HSE06 ΔSCF on r2SCAN geometries gives a Ga atom (with a share of the trapped electrons; neighbours O at 1.85, 1.88 and 1.96 Å; nearest metal In at 2.64 Å; 2.63 Å from the defect) at interstitial H (charge -1; as a hydroxyl; nearest metals Ga at 2.4 Å, Zn at 2.6 Å, Ga at 2.6 Å, In at 2.7 Å and In at 2.9 Å) in amorphous InGaZnO4 (cooled at 3 K/ps) (remark: not checked against measurements; a learned potential made the glass; metals trap two of the electrons, and in HSE06 such forms are almost never as stable as charge +1; includes a lasting rearrangement of the glass; without the cell's charged background, about 0.2 eV higher per unit of positive charge) a ΔE_B(Ga 2p) with respect to the pristine-film Ga average of -0.42 eV.